Calculated properties

We ran r2SCAN meta-GGA on Hf2Ni2Cu2InAl [P-4m2] and found that its bulk modulus is 155 GPa.
When NiZn2Al [P63/mmc] is calculated with r2SCAN meta-GGA, the bulk modulus is 124 GPa.
When Se3V2 [C2/m, #12] is calculated with r2SCAN+rVV10, the bulk modulus is 39 GPa.
When C18H21O6P [P1, #1] is calculated with r2SCAN+rVV10, the bulk modulus is 12 GPa.
When BiPt3Sn2 [Cmcm, #63] is calculated with r2SCAN meta-GGA, the bulk modulus is 133 GPa.
We ran r2SCAN meta-GGA on O19Sc2Zr8 [P-4m2, #115] and found that its bulk modulus is 206 GPa.
We ran r2SCAN meta-GGA on CuPtRhSc [Pmmm, #47] and found that its bulk modulus is 181 GPa.
We ran r2SCAN meta-GGA on MgMn2AlGe2 [P4mm] and found that its bulk modulus is 72 GPa.